DFT results

Within r²SCAN, with independent particles, CrRe4N3 (chromium rhenium nitride) [P-6m2] (gap: HSE06, wavelength: 365, period: 100, width: 30, height: 150) is found to have a real part of the film's complex refractive index at 365 nm of 3.73 and a film k at 365 nm of 2.55.

ordered Mg0.75Zn0.25O2 [R-3] was studied in hybrid DFT (HSE06), where its theoretical band gap equals 5.59 eV.